DFT results

According to HSE06 hybrid DFT, BaOsGeO₆ (P312) (+3.6% shear strain between [1-100] and [11-20]) has a mean distance to the nearest neighbour of 1.987 Å, a shortest distance from Ba to its first shell of neighbours of 2.732 Å and a longest distance from Ba to its first shell of neighbours of 2.794 Å.
At the r2SCAN meta-GGA level, Sc₂OsCu (P4/mmm) shows a volume of 16.8 Å³ per atom.
According to PET-MAD-S 1.6 (machine-learned potential), BaPbAg₂Te₂F₂ (P4mm) has a lowest optical phonon at the zone centre (negative if imaginary) of -48.78 cm⁻¹.
At the TPSS level, Zr₂MoSi₂ (P4/mbm) shows a density of states within about 0.2 eV of the Fermi level of 0.363 states/eV per atom.
At the DFT-LDA level, GaAl₂Sb₃ (P3m1) shows a calculated band gap of 0.65 eV.
At the HSE06 hybrid DFT level, BaCa₄Te₃Se₂ (Cm) (+2.4% biaxial strain in the (010) plane, other dimensions held) shows a mean distance to the nearest neighbour of 3.125 Å, a shortest distance from Se to its first shell of neighbours of 3.017 Å and a longest distance from Se to its first shell of neighbours of 3.355 Å.
According to DFT (PBEsol), In5N3As2 (I4/mmm) (at 6 GPa) has a density of states within about 0.2 eV of the Fermi level of 0.356 states/eV per atom.
According to r2SCAN meta-GGA, Ba4N4ClF (C2) has a volume of 22.1 Å³ per atom.
According to DFT (PBEsol), Sn3HfO8 (C222) has a volume of 13.8 Å³ per atom.
At the MACE-MPA-0 (machine-learned potential) level, Zr₂Al₂C₃ (C2/m) shows a formation energy of -0.44 eV per atom.
According to DFT (PBEsol), Ru₄Ni (Immm) has a density of states within about 0.2 eV of the Fermi level of 0.970 states/eV per atom.
At the DFT-LDA level, 2H-TaSe2 (P63/mmc) shows a density of states within about 0.2 eV of the Fermi level of 0.840 states/eV per atom.